{"compound": "Sm2Fe4Co13", "space_group": "R3m", "method": "r2SCAN", "density [g/cm³]": 8.63, "energy above competing phases [meV/atom]": 58, "states at Fermi level [per eV per atom]": 0.79}
{"compound": "Mg4Zr3", "space_group": "R-3m", "method": "r2SCAN", "density [g/cm³]": 3.82, "energy above competing phases [meV/atom]": 47, "cohesive energy [eV/atom]": 3.39, "states at Fermi level [per eV per atom]": 0.74}
{"compound": "ScNb2O6", "space_group": "P42/mnm", "method": "r2SCAN", "density [g/cm³]": 5.07, "energy above competing phases [meV/atom]": 50, "cohesive energy [eV/atom]": 6.89, "states at Fermi level [per eV per atom]": 0.22}
{"compound": "Li2CdGe", "space_group": "Fm-3m", "method": "r2SCAN+rVV10", "density [g/cm³]": 5.16, "energy above competing phases [meV/atom]": 67, "cohesive energy [eV/atom]": 2.41, "states at Fermi level [per eV per atom]": 0.31}
{"compound": "Y5Se7", "space_group": "C2/m", "method": "r2SCAN+rVV10", "density [g/cm³]": 5.37, "energy above competing phases [meV/atom]": 5, "cohesive energy [eV/atom]": 5.57, "states at Fermi level [per eV per atom]": 0.13}
{"compound": "La3PTe2", "space_group": "C2/m", "method": "r2SCAN", "density [g/cm³]": 6.07, "energy above competing phases [meV/atom]": 1, "cohesive energy [eV/atom]": 5.18, "states at Fermi level [per eV per atom]": 0.48}
{"compound": "ordered Hf0.5Zr0.5N", "space_group": "R-3m", "method": "r2SCAN", "density [g/cm³]": 10.44, "energy above competing phases [meV/atom]": 50, "cohesive energy [eV/atom]": 7.33, "states at Fermi level [per eV per atom]": 0.31}
{"compound": "Pr2AgAu", "space_group": "P21/m", "method": "r2SCAN", "density [g/cm³]": 9.03, "energy above competing phases [meV/atom]": 4, "states at Fermi level [per eV per atom]": 0.72}
{"compound": "TiTaSb", "space_group": "I4/mmm", "method": "r2SCAN", "density [g/cm³]": 9.98, "energy above competing phases [meV/atom]": 11, "cohesive energy [eV/atom]": 5.42, "states at Fermi level [per eV per atom]": 0.52}
{"compound": "ScMo2O6", "space_group": "P42/mnm", "system": "spin polarization neglected", "method": "r2SCAN", "density [g/cm³]": 5.45, "cohesive energy [eV/atom]": 6.10, "states at Fermi level [per eV per atom]": 0.286}
{"compound": "ordered BeSn0.5Ge0.5P2", "space_group": "I-4", "method": "r2SCAN", "density [g/cm³]": 3.70, "energy above competing phases [meV/atom]": 15, "cohesive energy [eV/atom]": 3.84}
{"compound": "Y2BiSe", "space_group": "R-3m", "method": "r2SCAN+rVV10", "density [g/cm³]": 7.09, "energy above competing phases [meV/atom]": 25, "cohesive energy [eV/atom]": 5.05, "states at Fermi level [per eV per atom]": 0.42}
{"compound": "Ca2(O2)Cl2", "space_group": "C2/m", "method": "r2SCAN", "density [g/cm³]": 2.54, "energy above competing phases [meV/atom]": 107, "cohesive energy [eV/atom]": 4.43}
{"compound": "BaAs2O6", "space_group": "C2/c", "method": "r2SCAN", "density [g/cm³]": 4.96, "energy above competing phases [meV/atom]": 10, "cohesive energy [eV/atom]": 4.66}
{"compound": "LaReN3", "space_group": "R-3c", "method": "optB86b-vdW", "density [g/cm³]": 9.96, "energy above competing phases [meV/atom]": -92, "states at Fermi level [per eV per atom]": 0.23}
{"compound": "ordered TiGa1.5Al0.5", "space_group": "I-4m2", "method": "r2SCAN", "density [g/cm³]": 5.97, "energy above competing phases [meV/atom]": 2, "cohesive energy [eV/atom]": 4.06, "states at Fermi level [per eV per atom]": 0.29}